Computed values

We ran r2SCAN+rVV10 on the band of the O-H stretch of OH bonded to Si (one mode per cell) at the reacting site after the step O-H* + MoCl5 → O-MoCl4* + HCl on hydroxylated α-cristobalite SiO2(101) (single silanols, 4.9 OH/nm²) (1.6 nm² surface cell) (remark: not checked against measurements; the product may have lower forms) and found that its absolute IR intensity A per cell (E-field perpendicular to the surface) is 8.1 km/mol.

We ran rev-vdW-DF2 on the band of the bend of OH bonded to two Zn (mixed with the bend of OH bonded to Ga; the higher in wavenumber of 2 such; one mode per cell) at the reacting site after the step O-HfCl3* + H2O → O-HfCl2(OH)* + HCl (earlier: HfCl4 binds at O-H and loses Cl as HCl) on amorphous InGaZnO4 with 6.9 OH per nm² (1.2 nm² cell) (remark: not checked against measurements; one small patch, and a learned potential made the glass; other bonds also changed, which the equation doesn't show; the product may have lower forms) and found that its absolute IR intensity A per cell (E-field perpendicular to the surface) is 0.0 km/mol.

We ran r2SCAN+rVV10 on the band of the antisymmetric Si-H stretch of SiH3 bonded to Sn (one mode per cell) at the reacting site after the step SiH4(g) → SiH3* + H* (at the two atoms of one dimer (bare Si and bare Sn)) on clean (2 × 1) Si(001) surface (2.4 nm² surface cell) (remark: not checked against measurements; the product may have lower forms) and found that its absolute IR intensity A per cell (E-field perpendicular to the surface) is 0.2 km/mol.

We ran DFT (PBEsol) on the band of the antisymmetric N-C stretch of CH3 bonded to N (mixed with the rock of CH3 bonded to N; the lower in wavenumber of 2 such; one mode per cell) at the reacting site after the step N-H* + Hf(NMe2)4 → N-Hf(NMe2)3* + HNMe2 on amorphous Si3N4 surface terminated with 4.3 NH2 and 4.3 NH groups per nm² (1.2 nm² surface cell) (remark: not checked against measurements; one small patch, and a learned potential made the glass; the product may have lower forms) and found that its absolute IR intensity A per cell (E-field perpendicular to the surface) is 3.2 km/mol.

When the band of the skeletal bend at CH bonded to two C and Ru (mixed with the bend of CH bonded to two C and Ru; skeletal bend at Ru bonded to two C and 9 Ru; the higher in wavenumber of 2 such; one mode per cell) at the reacting site after the step C5H5* → C5H4* + H* (earlier: Cp is adsorbed alone) on bare Ru(0001) (1.0 nm² cell) is calculated with DFT (PBEsol) (remark: not checked against measurements; the product may have lower forms), the absolute IR intensity A per cell (E-field perpendicular to the surface) is 0.0 km/mol.

When the band of the antisymmetric Al-C stretch of CH2 bonded to Al and C (mixed with the bend of OH bonded to Al and Hf; one mode per cell) at the reacting site after the step O-H* + AlEt3 → O-AlEt2* + C2H6 on OH-covered monoclinic HfO2(-111) (2.3 terminal OH nm⁻², 2.3 bridging OH nm⁻²) (1.3 nm² surface cell) is calculated with r2SCAN+rVV10 (remark: not checked against measurements; the product may have lower forms), the absolute IR intensity A per cell (E-field perpendicular to the surface) is 0.3 km/mol.